First-principles data

4H-CSi, B on the Si site next to Ga on the Si site (B_Si–Ga_Si), 4H polytype, charge -1, C1 symmetry | RPBE at r2SCAN's lattice | d_min(B–C) at the defect (96-atom host supercell, 1 k-point): 1.685 angstrom